{"compound": "(211)-oriented K₂Sn₂O₃ surface", "space_group": "I2₁3", "system": "terminated by KSn (out of KSnO) over 2 O, from the bulk band edges", "method": "HSE", "VBM depth below vacuum [eV]": 3.55}
{"compound": "(1110)-oriented Zn₄BeS₅ surface", "space_group": "I4̄m2", "system": "terminated by Zn₄BeS₅ over Zn₄BeS₅, from the bulk band edges", "method": "HSE", "VBM depth below vacuum [eV]": 6.74}
{"compound": "(0001)-oriented BiTiSbO₆ surface", "space_group": "P3̄1c", "system": "terminated by half a plane of Bi over 3 O, from the bulk band edges", "method": "HSE", "VBM depth below vacuum [eV]": 5.65}
{"compound": "DyPtSb", "space_group": "F-43m", "system": "(311) surface, ending in half a plane of Dy over Pt, from the bulk band edges", "method": "r²SCAN", "remark": "4f levels left out", "VBM depth below vacuum [eV]": 3.57}
{"compound": "(211)-oriented Cu₂InO₄ surface", "space_group": "I4₁/a", "system": "terminated by O over O and InO, from the bulk band edges", "method": "r²SCAN", "VBM depth below vacuum [eV]": 5.72}
{"compound": "Sr2CaBi2", "space_group": "P-3m1", "system": "(10-11) surface, ending in Sr over Bi, from the bulk band edges", "method": "HSE", "VBM depth below vacuum [eV]": 2.70}
{"compound": "(201)-oriented ZrP₂S₆ surface", "space_group": "P4₂/m", "system": "terminated by S over S, from the bulk band edges", "method": "r²SCAN", "VBM depth below vacuum [eV]": 6.29}
{"compound": "(101)-oriented Ca₃Ga₂O₆ surface", "space_group": "I4/mmm", "system": "terminated by GaO over O, from the bulk band edges", "method": "HSE", "VBM depth below vacuum [eV]": 5.79}
{"compound": "(021)-oriented Cu₃VTe₂Se₂ surface", "space_group": "Cmm2", "system": "terminated by 3 Cu over Se, from the bulk band edges", "method": "r²SCAN", "VBM depth below vacuum [eV]": 5.53}
{"compound": "(100)-oriented ordered Sn₀.₅Ge₀.₅Te surface", "space_group": "Pnma", "system": "terminated by 2 Te over Sn, from the bulk band edges", "method": "r2SCAN+rVV10", "VBM depth below vacuum [eV]": 4.64}
{"compound": "PrCrTeO6", "space_group": "P-31c", "system": "(10-10) surface, ending in Cr (out of CrTe) over half a plane of O, half a plane of O, Te (out of CrTe) and Pr2O4, from the bulk band edges", "method": "HSE", "remark": "4f levels left out", "VBM depth below vacuum [eV]": 6.72}
{"compound": "(010)-oriented ordered Cd₀.₅Zn₀.₅Te₀.₅Se₀.₅ surface", "space_group": "Cc", "system": "terminated by CdTe over ZnSe, from the bulk band edges", "method": "r2SCAN+rVV10", "VBM depth below vacuum [eV]": 5.61}
{"compound": "(011̄2)-oriented BaMg(CO₃)₂ surface", "space_group": "R3̄m", "system": "terminated by O over C, 2 O and BaMg, from the bulk band edges", "method": "r²SCAN", "VBM depth below vacuum [eV]": 7.65}
{"compound": "(001)-oriented SrP₂O₆ surface", "space_group": "P2₁/c", "system": "terminated by Sr over O, from the bulk band edges", "method": "HSE", "VBM depth below vacuum [eV]": 6.60}
{"compound": "(010)-oriented Na₃GeTe₃ surface", "space_group": "P2₁/c", "system": "terminated by Na over Te, from the bulk band edges", "method": "r2SCAN+rVV10", "VBM depth below vacuum [eV]": 4.30}
{"compound": "(130)-oriented Mg₃V₂O₈ surface", "space_group": "Cmce", "system": "terminated by O (out of MgO₂) over MgO (out of MgVO), half a plane of O, V (out of MgVO), O, MgO (out of MgO₂) and O, from the bulk band edges", "method": "HSE", "VBM depth below vacuum [eV]": 9.46}
{"compound": "(201)-oriented Zr₂MoO₆ surface", "space_group": "P1̄", "system": "terminated by Zr₂MoO₆ over Zr₂MoO₆, from the bulk band edges", "method": "r2SCAN+U", "VBM depth below vacuum [eV]": 4.16}
{"compound": "(211)-oriented La₃Bi₅O₁₂ surface", "space_group": "I4̄3m", "system": "terminated by 2 La over Bi₂O₄, from the bulk band edges", "method": "r²SCAN", "VBM depth below vacuum [eV]": 5.43}
{"compound": "In2O3", "space_group": "Pbca", "system": "(001) surface, ending in O over In and O, from the bulk band edges", "measured": "In2O3 (Ia-3): ionisation energy 8.15 eV", "method": "r²SCAN", "VBM depth below vacuum [eV]": 6.49}
{"compound": "(001)-oriented FeCl₂·2H₂O surface", "space_group": "C2/m", "system": "terminated by Cl over 2 H, from the bulk band edges", "method": "r2SCAN+U+rVV10", "VBM depth below vacuum [eV]": 6.90}
{"compound": "(210)-oriented ordered Mg₀.₇₅Hg₀.₂₅Te surface", "space_group": "P4̄3m", "system": "terminated by Hg (out of MgHg) over half a plane of Te, half a plane of Mg and 2 Te, from the bulk band edges", "method": "r2SCAN+rVV10", "VBM depth below vacuum [eV]": 5.67}
{"compound": "Sr3GaRhO6", "space_group": "R-3c", "system": "(11-20) surface, ending in 2 Sr over 2 O, from the bulk band edges", "method": "HSE", "VBM depth below vacuum [eV]": 3.46}
{"compound": "(110)-oriented polar orthorhombic ZrO₂ surface", "system": "terminated by 2 O over O, from the bulk band edges", "method": "r²SCAN", "VBM depth below vacuum [eV]": 6.19}
{"compound": "(100)-oriented NH₄K₅Zn₄Sn₅S₁₇ surface", "space_group": "I4̄m2", "system": "terminated by S over 2 K, Sn and ZnS₅, from the bulk band edges", "method": "r2SCAN+rVV10", "VBM depth below vacuum [eV]": 5.07}